{"formula": "Pt2CuAl", "sg": "Pmmm", "case": "Va_Al (q = 0), +1% biaxial strain in the (100) plane ({110} in the parent tetragonal cell), 32-atom supercell", "xc": "GGA-PBE", "average outward relaxation of the first-neighbor shell around the defect [Å]": -0.010, "maximum displacement of a host atom from its unrelaxed position [Å]": 0.107}
{"formula": "CdZrN2", "sg": "R-3m", "case": "Cd_Zr (q = 0), cell size N_atoms = 28", "xc": "GGA-PBEsol", "average outward relaxation of the first-neighbor shell around the defect [Å]": 0.160, "maximum displacement of a host atom from its unrelaxed position [Å]": 0.161}